{"formula": "zincblende SiC", "case": "Va_Si–Va_C complex, 3C polytype, charge +1, spin 3/2, about C3v symmetry, nucleus: C with 4 Si at 1.88 to 1.89 Å, 2.92 Å from the atom with the most spin, mean of 6 alike", "xc": "PBEsol on HSE06 geometries", "remark": "a state with opposed spins is lower; not HSE06's ground state", "A_iso(¹³C) [MHz]": 4.85, "b(¹³C) (where A∥ = a + 2b) [MHz]": 1.75, "atomic spin population (Voronoi partitioning) [electrons]": 0.049}